{"formula": "InMg2N", "sg": "Cmcm", "xc": "DFT (r2SCAN)", "volume [Å³/atom]": 16.8}